| compound | symmetry | system | method | result |
|---|---|---|---|---|
| BaAg3AlSi | No. 187 | - | PBEsol with the coupling to phonons | Sommerfeld constant γ 13.34 mJ/(mol K²) |
| Mg2FeGaAl2O8 | No. 17 | - | r2SCAN+U | bulk modulus 190 GPa |
| Hf3Al3C5 | No. 194 | - | DFT (r2SCAN) | mean atomic volume 12 Å3/atom |
| YZrB4 | P6/mmm | - | DFT (r2SCAN) | density 5.55 g/cm^3; E_hull (compound itself excluded from the hull) -5 meV atom⁻¹; E_coh 6.60 eV atom⁻¹; D(EF) 0.23 per eV per atom |
| Ca2FeOsO6 | No. 36 | - | r2SCAN+U | formation energy from the elements -2.3 eV atom⁻¹ |
| TcNi | No. 51 | - | DFT (r2SCAN) | shear modulus μ 103 GPa; modulus of elasticity in tension 276 GPa |
| RaNiO3 | No. 194 | temperature: 300 | DFT (r2SCAN) | phonon thermal conductivity κph in the direction where it is highest, from the Boltzmann equation with r2SCAN at 300 K 58.79 W/m·K; isotopically pure average lattice thermal conductivity at 300 K (r2SCAN, BTE) 23.45 W/m·K; four-phonon contribution to the total scattering rate of heat-carrying phonons at 300 K (BTE, r2SCAN) 11.9 %; Λ50 at 300 K (phonon BTE, r2SCAN) 41.3 nm; lattice contribution to the thermal conductivity along a at 300 K (Boltzmann transport, r2SCAN functional) 3.37 W/m·K; lattice thermal conductivity along the b axis at 300 K (BTE, r2SCAN) 3.37 W/m·K |
| BaCo2Ge2 | No. 139 | - | DFT (r2SCAN) | mean atomic volume 20 Å3/atom |
| Lu2O2Se | No. 164 | - | a fit to the RPA's screening (on r2SCAN's bands) | screening parameter μ 1.42 Å⁻¹ |
| Mn2PtO6 | No. 162 | gap: own, wavelength: 589, thickness: 500 | r2SCAN+U with independent particles and r2SCAN+U's gap, at long wavelengths | zero-frequency IPA refractive index n(0) 3.20; static birefringence Δn (IPA) 0.044 |
| Rb2PtF6 | No. 164 | - | r2SCAN0 | static k value 6 |
| CsNi3ScHf2Te6 | No. 157 | temperature: 300 | Boltzmann equation in the hybrid HSE06 | Tr(κph)/3 at 300 K at the HSE06 level 1.35 W/m·K; min. principal κL (300 K, BTE, HSE06) 0.17 W/m·K; anisotropy factor κ_lat(max)/κ_lat(min) at T = 300 K from the BTE with the HSE06 hybrid functional 11.47; mean ratio of phonon linewidth to phonon frequency at 300 K from the Boltzmann equation with HSE06 force constants 1.93 %; HSE06 BTE fraction of phonon thermal conductivity arising from intermode tunneling at 300 K 6.27 % |
| Cu2Pd3O8 | No. 12 | - | r2SCAN+U with the gap of HSE06, with independent particles | film k at 248 nm 2.11; film refractive index at 248 nm 2.87 |
| Nb17V6Tc8O16 | P4mm | - | DFT (r2SCAN) | magnetic moment per atom 0.0 Bohr magnetons per atom |
| MoBe2C2 | No. 164 | - | DFT (r2SCAN) | energy width of the hyperbolic regime 0.00 eV; C*ab 12; CIELAB lightness 74; colour coordinate a* 2; CIE 1976 colour parameter b* 12; smallest eigenvalue of the plasma frequency tensor 2.72 eV |
| BiSe | No. 225 | - | r2SCAN, from the Fermi surface | ⟨ħω_p⟩ 8.70 eV |
| LuCuO2 | No. 166 | temperature: 300 | DFT (r2SCAN) | phonon thermal conductivity κph in the direction where it is highest, from the Boltzmann equation with r2SCAN at 300 K 22.08 W/m·K; isotopically pure average lattice thermal conductivity at 300 K (r2SCAN, BTE) 20.53 W/m·K; four-phonon contribution to the total scattering rate of heat-carrying phonons at 300 K (BTE, r2SCAN) 14.3 %; Λ50 at 300 K (phonon BTE, r2SCAN) 173.6 nm; lattice contribution to the thermal conductivity along a at 300 K (Boltzmann transport, r2SCAN functional) 19.47 W/m·K; lattice thermal conductivity along the b axis at 300 K (BTE, r2SCAN) 19.47 W/m·K |
| Li3Pd4Be16Si | P-43m | - | DFT (r2SCAN) | formation energy from the elements -0.3 eV atom⁻¹ |
| BiAsO3 | No. 198 | - | hybrid DFT (HSE06) | magnetic moment per atom 0.0 Bohr magnetons per atom |
| Na2In2Sb7As | P21/m | - | DFT (r2SCAN) | mean atomic volume 32 Å3/atom |
| Ti2TcFe | No. 225 | - | DFT (r2SCAN) | mean atomic volume 14 Å3/atom |
| ErNiZnSi2 (061) surface | No. 65 | no spin | DFT (r2SCAN) | surface energy γ 1.2 J m-2 |
| HgP2 | Pna21 | - | r2SCAN+rVV10 | density 6.39 g/cm^3; E_hull (compound itself excluded from the hull) 3 meV atom⁻¹; E_coh 2.61 eV atom⁻¹ |
| V4C7S8 | P-3 | wavelength: 555, thickness: 200 | DFT (r2SCAN) | reflectance at 555 nm 38 %; plasmonic quality factor −ε1/ε2 at 555 nm 0.00; CIELAB lightness 68; colour coordinate a* -1; CIE 1976 colour parameter b* 13; C*ab 13 |
| Al2Si7C7N2 | No. 36 | - | DD-r2SCANH | DD-r2SCANH minimum direct gap minus fundamental gap 0.53 eV |
| BaZrSi3O9 | P-6c2 | - | r2SCAN, at 300 K with vibrations | vibrationally corrected r²SCAN volume at 300 K 14.43 Å3/atom |
| Cs6ZnTl6Ge6 | No. 205 | - | DFT (r2SCAN) | magnetic moment per atom 0.0 Bohr magnetons per atom |
| SrAl2GeO6 | No. 14 | - | DFT (r2SCAN) | formation energy from the elements -2.9 eV atom⁻¹ |
| Sc8O7N (211) surface | No. 225 | - | DFT (r2SCAN) | surface energy γ 1.4 J m-2 |
| CsLaIn4I8 | No. 1 | - | DD-RSH-CAM with spin-orbit coupling | theoretical electronic band gap 3.0 eV |
| Ca4SbBr5 | P2/m | - | AMSET (r2SCAN's bands fitted to HSE06's, with spin-orbit coupling) | μp at 300 K from AMSET 10 cm2/V·s; p-type Seebeck coefficient S (10¹⁹ cm⁻³, 300 K, AMSET) 361 μV/K; μh (AMSET, 300 K, second-best axis) 2 cm2/V·s; polar optical phonon scattering rate of holes in the pure crystal at 300 K 252.5 per ps; fraction of hole scattering due to polar phonons in the pure crystal at 300 K 92 %; hole conductivity σp from AMSET (10¹⁹ holes/cm³, 300 K) 22 S/cm |
| Na2MgSi | P4/nmm | - | HSE06+D3 | theoretical minimum direct band gap 0.94 eV; density 2.12 g/cm^3; E_hull (compound itself excluded from the hull) -19 meV atom⁻¹ |